Computed values

According to r²SCAN, BiInTa₂O₈ (space group P1̄, #2) has a mean Bader basin volume (Bi) of 17.1 Å³, a mean Bader basin volume (In) of 11.9 Å³, a mean Bader basin volume (Ta) of 9.2 Å³ and a mean Bader basin volume (O) of 13.2 Å³.

At the r²SCAN level, ScFe₄B (space group P6/mmm, #191) shows a mean Bader basin volume (Sc) of 11.0 Å³, a mean Bader basin volume (Fe) of 13.4 Å³ and a mean Bader basin volume (B) of 9.5 Å³.

At the r²SCAN level, SrIr₂Ga₃ (space group Cmcm, #63) shows a mean Bader basin volume (Sr) of 19.2 Å³, a mean Bader basin volume (Ir) of 23.0 Å³ and a mean Bader basin volume (Ga) of 15.8 Å³.

According to r2SCAN+rVV10, RbAgMg₂Br₆ (space group C2/c, #15) has a mean Bader basin volume (Rb) of 27.1 Å³, a mean Bader basin volume (Ag) of 24.9 Å³, a mean Bader basin volume (Mg) of 6.7 Å³ and a mean Bader basin volume (Br) of 43.3 Å³.

According to r2SCAN+rVV10, LiAgCu₂Br₄ (space group I4̄2m, #121) has a mean Bader basin volume (Li) of 3.8 Å³, a mean Bader basin volume (Ag) of 24.0 Å³, a mean Bader basin volume (Cu) of 15.8 Å³ and a mean Bader basin volume (Br) of 33.8 Å³.

At the r2SCAN+rVV10 level, CsErSe₂ (space group R3̄m, #166) shows a mean Bader basin volume (Cs) of 36.1 Å³, a mean Bader basin volume (Er) of 15.8 Å³ and a mean Bader basin volume (Se) of 36.4 Å³.

According to r²SCAN, La2SnO2S3 (space group Pnma) has a mean Bader basin volume (La) of 19.5 Å³, a mean Bader basin volume (Sn) of 16.8 Å³, a mean Bader basin volume (O) of 13.1 Å³ and a mean Bader basin volume (S) of 28.1 Å³.

At the r2SCAN+rVV10 level, C₇H₁₅F₆N₂O₂P (space group P2₁, #4) shows a mean Bader basin volume (C) of 7.3 Å³, a mean Bader basin volume (H) of 5.1 Å³, a mean Bader basin volume (P) of 2.1 Å³, a mean Bader basin volume (O) of 15.6 Å³, a mean Bader basin volume (N) of 12.5 Å³ and a mean Bader basin volume (F) of 14.3 Å³.

According to r²SCAN, Li4ZnN3H3 (space group Imm2) has a mean Bader basin volume (Li) of 3.0 Å³, a mean Bader basin volume (Zn) of 12.0 Å³, a mean Bader basin volume (N) of 17.8 Å³ and a mean Bader basin volume (H) of 3.5 Å³.

According to r²SCAN, LaMg2SnSi (space group I4mm) has a mean Bader basin volume (La) of 25.6 Å³, a mean Bader basin volume (Mg) of 7.3 Å³, a mean Bader basin volume (Sn) of 42.5 Å³ and a mean Bader basin volume (Si) of 38.0 Å³.

At the r²SCAN level, gallium niobate (GaNbO₄) (space group P2/c, #13) shows a mean Bader basin volume (Ga) of 7.0 Å³, a mean Bader basin volume (Nb) of 9.0 Å³ and a mean Bader basin volume (O) of 11.9 Å³.

At the r²SCAN level, Y2VPt9 (space group P4/mmm) shows a mean Bader basin volume (Y) of 12.1 Å³, a mean Bader basin volume (V) of 9.2 Å³ and a mean Bader basin volume (Pt) of 18.1 Å³.

At the r²SCAN level, Li₂SrNbF₈ (space group I4̄, #82) shows a mean Bader basin volume (Li) of 3.2 Å³, a mean Bader basin volume (Sr) of 15.4 Å³, a mean Bader basin volume (Nb) of 9.8 Å³ and a mean Bader basin volume (F) of 14.0 Å³.

According to r²SCAN, ScZr₃Rh₁₂ (space group P4/mmm, #123) has a mean Bader basin volume (Sc) of 9.3 Å³, a mean Bader basin volume (Zr) of 11.7 Å³ and a mean Bader basin volume (Rh) of 16.4 Å³.

According to r2SCAN+rVV10, CaIn2Te4 (space group I422) has a mean Bader basin volume (Ca) of 16.6 Å³, a mean Bader basin volume (In) of 21.2 Å³ and a mean Bader basin volume (Te) of 43.5 Å³.

According to r2SCAN+rVV10, C7H8BNO2 (space group P212121) has a mean Bader basin volume (C) of 10.0 Å³, a mean Bader basin volume (H) of 6.2 Å³, a mean Bader basin volume (B) of 1.5 Å³, a mean Bader basin volume (O) of 14.3 Å³ and a mean Bader basin volume (N) of 11.9 Å³.

At the r²SCAN level, ScMnP (space group Pnma, #62) shows a mean Bader basin volume (Sc) of 10.8 Å³, a mean Bader basin volume (Mn) of 13.5 Å³ and a mean Bader basin volume (P) of 21.7 Å³.

According to r²SCAN, CaY2MgAu4 (space group R-3m) has a mean Bader basin volume (Ca) of 12.9 Å³, a mean Bader basin volume (Y) of 15.2 Å³, a mean Bader basin volume (Mg) of 6.7 Å³ and a mean Bader basin volume (Au) of 30.9 Å³.

At the r²SCAN level, Nb6VW5 (space group Immm) shows a mean Bader basin volume (Nb) of 14.9 Å³, a mean Bader basin volume (V) of 12.6 Å³ and a mean Bader basin volume (W) of 19.8 Å³.

At the r²SCAN level, Zr₂PdZn₂ (space group P4/mbm, #127) shows a mean Bader basin volume (Zr) of 15.5 Å³, a mean Bader basin volume (Pd) of 23.2 Å³ and a mean Bader basin volume (Zn) of 17.2 Å³.

At the r2SCAN+rVV10 level, ordered CrSeI₀.₅Br₀.₅ (space group Pmm2, #25) shows a mean Bader basin volume (Cr) of 10.7 Å³, a mean Bader basin volume (Se) of 27.0 Å³, a mean Bader basin volume (I) of 42.8 Å³ and a mean Bader basin volume (Br) of 34.7 Å³.

At the r²SCAN level, VPd5Pt6 (space group Cmmm) shows a mean Bader basin volume (V) of 9.0 Å³, a mean Bader basin volume (Pd) of 14.1 Å³ and a mean Bader basin volume (Pt) of 16.5 Å³.

According to r2SCAN+rVV10, CsPdSe (space group C2/m) has a mean Bader basin volume (Cs) of 37.9 Å³, a mean Bader basin volume (Pd) of 22.4 Å³ and a mean Bader basin volume (Se) of 33.3 Å³.

At the r2SCAN+rVV10 level, Ba₄PSe₂Cl (space group P2/m, #10) shows a mean Bader basin volume (Ba) of 29.0 Å³, a mean Bader basin volume (P) of 44.4 Å³, a mean Bader basin volume (Se) of 43.3 Å³ and a mean Bader basin volume (Cl) of 35.1 Å³.